Simulation summary

Ru(EtCp)2 adsorbed on bare α-Al2O3(0001), intact molecule, surface coverage 0.73 nm^-2 by r2SCAN+rVV10 (remark: not checked against measurements) => adsorption energy, defined as E(adsorbate/surface) − E(surface) − E(free adsorbate) -1.76 eV
NH₂/OH/NH-terminated a-Si₂N₂O (1.7, 3.4 and 3.4 groups/nm², respectively), etch step (*N)(*O)2SiF + HF(g) → (*O)2SiF2 + *NH (HF breaking the Si-N back bond, with a neighbouring group of the surface as the proton's relay), at the Si that starts bonded to F at 1.59, O at 1.62, O at 1.62 and N at 1.70 Å, whose 1.70 Å bond breaks, 1.18 nm² cell by HSE06-D3(BJ)//r2SCAN+rVV10 (remark: not checked against measurements; one patch of a glass that a learned potential made; one site of one small amorphous model; the surface is metastable, as it has a lower form) => pre-reaction adsorption energy (negative = favorable) -0.51 eV
aqueous conversion of [Ti(H2PO2)(OH)3(H2O)2] (distorted octahedral, singlet, ligand bound by 1 O) to [TiO(H2PO2)(OH)(H2O)2] (trigonal bipyramidal, singlet, ligand bound by 1 O), balanced by liquid water; ligand, in any protonation state: hypophosphite by r2SCAN-D4/SMD//B3LYP-D4 with no outer waters (remark: not checked against measurements) => standard Gibbs energy change (ΔG°, 25 °C) 17.3 kJ/mol
a free-standing (100) film of 7 cation layers cut from tetragonal (P42/nmc) Hf0.5Zr0.5O2, indexed on a 3.6 × 3.6 × 5.2 Å cell, Hf and Zr in alternate planes, bare by LDA on r2SCAN+rVV10 geometries (remark: not checked against measurements; the film left that phase as it relaxed, and what it became depends on the search) => surface excess energy per unit area relative to the parent crystal, averaged over both sides 1.663 J m⁻², energy measured from that of the bulk P21/c monoclinic structure 634.5 meV per cation, absolute difference in E_vac between the top and bottom surfaces 0.00 eV
wurtzite AlN, vacant aluminum site (VAl), total magnetization (μB): 3 for q = 0, 2 for q = -1 by HISS + one-dimensional multiphonon theory with HSE06 coupling (remark: from an extrapolated curve; other routes probably dominate; such values missed their lab check badly, and real capture can be far faster) => hole trapping cross-section at 300 K, direct multiphonon mechanism, trap charge -1 before capture 2.2e-20 cm²
silicon (100)-(2×1) with a single fluorine on each dimer atom, etch step (*Si)2(*SiF)SiF → the surface without it + SiF2(g) (SiF2 leaving, with its neighbour's F), surface unit cell of 1.18 nm² by r2SCAN+rVV10 (remark: this method missed its lab check on barriers; for the first to leave a perfect terrace; other bonds change too; the products lie above the transition state; the saddle covers only part of the step) => overall energy barrier, desorption included (largest energy rise from any state to any later state) 4.92 eV
bare Mo(110), Cl atom (bonded to 3 Mo of the surface) of reacted MoO2Cl2 (split into ClMo (on Mo), 2 × O (on Mo) and Cl (on Mo)), coverage 0.89 per nm² by r2SCAN ΔSCF on r2SCAN+rVV10 geometries (remark: not checked against measurements; other products may be lower) => ΔEB(Cl 2p3/2) relative to Mo-bonded Cl in MoO₂Cl₂ gas with the surface's pre-adsorption work function added -2.59 eV, ΔBE_initial(Cl 2p3/2) vs. Cl bonded to Mo in MoO₂Cl₂(g), with Φ of the adsorbate-free surface added 0.28 eV, screening term in ΔEB(Cl 2p3/2) relative to Mo-bound Cl in MoO₂Cl₂(g), with the adsorbate-free work function φ added to the Fermi-referenced EB -2.87 eV
amorphous mixed oxide of indium, gallium and zinc in the atomic proportions 3:1:1, O atom (neighbours In at 2.13 Å (which has 5 O), Ga at 2.16 Å (5 O), In at 2.22 Å (5 O), In at 2.27 Å (5 O)), pristine, quenched model 2 by HSE06 ΔSCF on r2SCAN geometries (remark: not checked against measurements; a learned potential made the glass) => O 1s XPS binding energy shift vs. the mean over O atoms in the defect-free film 0.06 eV
a (001) superlattice of rutile TiO2 and ZrO2, 2 and 2 cation planes in turn, stress-free, space group I-4, the ideal rutile cell's axes a ≤ b by r2SCAN+rVV10 (remark: not checked against measurements) => unit-cell edge length a 4.722 Å, b-axis lattice constant 4.722 Å, unit cell parameter c 3.110 Å, volume per formula unit 34.67 Å³
clean (0001) surface of ruthenium, trihydrido(trimethylamine)aluminium adsorbed on a full inhibitor layer of aniline (bound by aniline → C6H6N* + ½ H2; 1.9 per nm²), less one molecule per cell,, 10 Pa gas pressure, 1.57 nm² cell by transition-state theory on r2SCAN+rVV10 (remark: not checked against measurements; with estimated vibrations) => common logarithm of the fraction of sites occupied by the intact molecule at equilibrium at 250 °C, disregarding reactions 0.0
initial complex formed between In(CH₃)₃ and N₂H₄ in the gas phase before protolytic cleavage to In(NH₂NH)(CH₃)₂ and CH₄, in the singlet electronic state by r2SCAN-D4//ωB97X-D3(BJ) (remark: not checked against measurements) => enthalpy at 298 K with respect to the infinitely separated reactants -68.6 kJ/mol
wurtzite GaN with Zn on 4.17% of the cation sites and Hf on 4.17% of the cation sites, stress-free, one quasi-random Ga44Zn2Hf2N48 cell, uniform polarization reversal through the layered hexagonal structure by DFT-PBEsol (remark: not checked against measurements) => ferroelectric switching energy barrier 408.4 meV per formula unit, ΔE between final and initial polarization states, E_final − E_initial, with dopants kept on their original sites 1.1 meV per formula unit, c-axis spontaneous polarization, half the polarization change on switching 131.5 μC/cm²
baddeleyite-type HfO₂, titanium–fluorine defect pair (Ti_Hf–Fᵢ), most stable geometry for each charge state by DFT-HSE06 (remark: the pair may not be bound; the supercell may bias an open shell's anisotropy; not checked against measurements) => ΔEf (q = -3, EF = E_VBM) at a hydrostatic volume change ΔV/V0 = -1.5% 157 meV, ΔEf (q = -3, EF = E_VBM) at a hydrostatic volume change ΔV/V0 = +1.5% -96 meV, ΔE_form (-2% biaxial strain, (001) plane, q = -3, EF at VBM) 243 meV, strain-induced shift in formation energy for charge state q = -3 with EF at the valence band maximum, uniaxial stress along [100], ε = -1% 107 meV, strain-induced shift in formation energy for charge state q = -3 with EF at the valence band maximum, uniaxial stress along [100], ε = +1% -106 meV
InGaZnO₄ (amorphous), O atom (bonded to 2 In and 1 Ga; 3.77 Å from the defect) at an O vacancy holding one H (charge +1; as H on metal; the missing O was bonded to 1 In, 1 Ga and 1 Zn; nearest metals Ga at 2.0 Å, In at 2.3 Å, Zn at 2.5 Å, Ga at 2.8 Å and Ga at 3.2 Å) by HSE06 on r2SCAN geometries (remark: such values missed their lab check; a learned potential made the glass; the sign means little, as η is near 1) => NQCC C_Q for ¹⁷O -4.89 MHz
Li+V co-substituted AlN in the zinc blende structure (cation site fractions: Li 4.17%, V 4.17%), σ = 0, single SQS configuration, Al₄₄Li₂V₂N₄₈ by HSE06 on r2SCAN+rVV10 geometries (remark: this method missed its lab check; a structure has almost no gap, so the k-mesh may be too coarse) => calculated electronic band gap (counting any defect levels) 0.61 eV
monoclinic (P21/c) ZrO2 with La on 3.12% of the cation sites and F on 1.56% of the anion sites, stress-free, one quasi-random Zr31LaO63F cell by r2SCAN+rVV10 (remark: not checked against measurements) => B_VRH 158 GPa, arithmetic mean of the Voigt and Reuss shear moduli 88 GPa